{"compound": "infinite-layer SrCuO2", "method": "r²SCAN", "volume [Å³ per atom]": 13.2}
{"compound": "rocksalt TiN", "system": "+1.2% (111) biaxial strain", "method": "r²SCAN", "in-plane ρ0 × λ (⊥ c) [10⁻¹⁶ Ω m²]": 6.191, "(ρλ)_c [10⁻¹⁶ Ω m²]": 5.957, "E_strain [meV per atom]": 4.951, "average in-plane stress (tensile positive) [GPa]": 6.930}